Simulation summary

the cesium lead bromide CsPbBr3 (space group Cmcm) was studied in revPBE0, where its calculated bandgap equals 4.43 eV. the Ni-Pd-Cu-Sn compound NiPd2CuSn4 (space group C2/m) (+2.4% uniaxial strain along [001]) was studied in HSE06, where its calculated bandgap equals 0.00 eV.